First-principles data

Crystal; Symmetry; System; Functional; Remark; Result
Be-Sn co-doped h-BN-like AlN (4.17% Be, 4.17% Sn of cation sites), constrained to be planar; -; zero stress, one Al44Be2Sn2N48 special quasirandom structure (SQS); GGA-PBEsol; not checked against measurements; energy relative to the wurtzite phase 213.4 meV per formula unit
monoclinic HfO2; P21/c; Ba on Hf's site next to a vacancy of O, charge -1, spin 1/2, on the O site with 3 Hf at a mean 2.08 Å, about C1 symmetry, nucleus: O with 3 Hf at 2.06 to 2.17 Å, 3.71 Å from the atom with the most spin; DD-PBE0 on HSE06 geometries; -; "isotropic ¹⁷O hyperfine coupling a -7.67 MHz; axial ¹⁷O hyperfine coupling b (A∥ = a + 2b) -1.29 MHz; quadrupole coupling eQVzz/h of ¹⁷O 1.75 MHz; net spin on the atom (in its Voronoi cell) 0.035 electrons"
GaAs; -; v_{Ga}–As_{Ga} pair, charge -2, spin 1/2, about Cs symmetry, nucleus: As with 2 Ga at 2.47 Å and 1 As at 2.50 Å, 4.36 Å from the atom with the most spin; PBEsol on HSE06 geometries; -; "quadrupole coupling eQVzz/h of ⁷⁵As 146 MHz; net spin on the atom (in its Voronoi cell) 0.095 electrons"
a bilayer of SnSSe (S-Sn-Se from the bottom) on SnSSe (Se-Sn-S from the bottom) sliding from AcB CaB to AcB AbC stacking; -; sites lettered from the bottom, anions in capitals; optB86b-vdW; not checked against measurements; "lattice constant (fixed at the lone layer's) 3.751 Å; change in the electrostatic potential step (vacuum above minus below) 69.3 mV; switchable 2D polarization (half the magnitude of the change in the vertical dipole per area) 0.307 pC/m; 2D elastic constant C11 of one layer 67.7 N/m; 2D elastic constant C12 of one layer 16.4 N/m"
Ir; Fm-3m, cubic; one argon atom captured by a single vacancy; RPBE on rescaled r2SCAN geometries; "not checked against measurements; the small cell strains the interstitial, raising its energy"; "log10 of the vacancies per host atom needed to trap half of the Ar (100 °C) -116.2; log10 of the vacancies per host atom needed to trap half of the Ar (400 °C) -64.7; log10 of the vacancies per host atom needed to trap half of the Ar (800 °C) -40.8"
the gas-phase dissociative ionization e⁻ + Ni(OH)(iPr-amd) → Ni(OH)⁺ + iPr-amd + 2 e⁻; -; iPr-amd: N,N'-diisopropylacetamidinato; ωB97M-V//ωB97X-D3(BJ); not checked against measurements; thermochemical threshold energy at 0 K 12.08 eV
alpha-Al2O3; R-3c; Ag on Al's site, net spin 1 μB at charge +1 and 2 μB at charge 0; DD-r2SCAN; "from an extrapolated curve; such barriers missed their lab check, and real ones can be far lower"; classical capture barrier from the configuration-coordinate curves (hole capture at charge 0) 0.24 eV
reaction Pt(CH3)3(Cp)* → Pt(CH2)(CH3)2(Cp)* + H* on Si-terminated PtSi(011) (axes b < a < c) precovered with 2.5 H per nm²; -; 1.58 nm² surface supercell; rev-vdW-DF2; -; "C-H distance in the transition state (breaking bond) 1.21 Å; magnitude of the transition state's imaginary frequency (rigid slab) 202 cm-1; net Bader charge on the adsorbate in the transition state -0.09 e; zero-point correction to the forward barrier -0.08 eV"
polar orthorhombic (Pca21) ZrO2 with Tb on 12.5% of the cation sites and compensating vacancies on 3.12% of the O sites; -; zero stress, single Zr28Tb4O62 SQS, single domain, axis 1 ∥ long axis, axis 3 ∥ P (fluorite reference); r2SCAN+rVV10; a more distorted form of the stress-free polar phase is lower; "clamped-ion piezoelectric constant e33 0.54 C/m²; internal-strain part of the piezoelectric constant e33 -1.65 C/m²; clamped-ion elastic constant C33 412 GPa"
non-crystalline In-Zn oxide of metal composition In:Zn = 5:1; -; O atom (bonded to 4 In at 2.12 to 2.24 Å), quenched structure 6, no defects; r2SCAN with semicore states; "such values missed their lab check; a learned potential made the glass"; quadrupole coupling C_Q of ¹⁷O -2.14 MHz
a-InGaZnO (In:Ga:Zn = 2:1:3); -; "Zn atom (bonded to 4 O; 3.90 Å from the defect) at interstitial H (charge -1; as a hydroxyl; nearest metals Zn at 2.3 Å, Zn at 2.3 Å, Zn at 2.5 Å, Zn at 2.6 Å and Zn at 2.8 Å)"; LAK on r2SCAN geometries; "such values missed their lab check; a learned potential made the glass; metals trap two of the electrons, and in HSE06 such forms are almost never as stable as charge +1; includes a lasting rearrangement of the glass"; quadrupole coupling C_Q of ⁶⁷Zn 20.9 MHz
4H-SiC; -; v_{C}–F_{C} pair, hexagonal and quasi-cubic C sites, net spin 1 μB at charge +2 and 0 μB at charge +1, metastable configuration at charge +2; DD-r2SCAN; "it has rearranged away from the named sites; such barriers missed their lab check, and real ones can be far lower"; "Marcus capture barrier (electron capture at charge +2) 1.57 eV; Marcus capture barrier (hole capture at charge +1) 0.03 eV"
the gas-phase protolysis SiH(CH3)(OH)2 + H2O → SiH(OH)3 + CH4; -; -; r2SCAN-D4//ωB97X-D3(BJ); the same calculation in ωB97M-V missed its lab check on activation energies; activation enthalpy at 298 K (from separated reactants, singlet path) 132.8 kJ/mol
(2×1)-reconstructed Si0.5Ge0.5(100) surface with each dimer atom terminated by one chlorine atom; -; "etch step (*Si)SiCl3 + *Ge-Cl → *Si-*Ge + SiCl4(g), where the two that stay were already bonded before the step (SiCl4 leaving, with a neighbour's Cl; once the site has reacted with 2 HCl), Si center with initial d(Si–Cl) = 2.04, 2.04, 2.04 Å and d(Si–Si) = 2.38 Å, breaking the 2.38 Å bond, cell area 1.22 nm²"; r2SCAN+rVV10; "includes the strain of a crowded layer; one random arrangement of the alloy; so low a frequency is only rough"; lower bound on the transition state's imaginary frequency 127 cm-1
β-ZrF4 (-111) surface; -; reaction ZrI* + F* + HI(g) → ZrI2* + HF(g) at a top Zr atom (originally bonded to 6 F), surface unit cell of 1.80 nm²; ωB97M-V//r2SCAN+rVV10; not checked against measurements; reaction energy of the ligand's uptake 0.86 eV
rhombohedral barium titanate; -; substitutional K impurity at the Ti site, growth conditions chosen to minimise the dopant's formation energy, chemical potentials of -1.88 eV (K) and -8.9 eV (Ti) referenced to the elements; r2SCAN with HSE06 band edges; not checked against measurements; "formation energy with Fermi level at valence band top (charge +1) 3.49 eV; formation energy with Fermi level at valence band top (charge -1) 5.44 eV; formation energy with Fermi level at valence band top (charge -3) 7.92 eV; formation energy with Fermi level in mid gap 1.98 eV"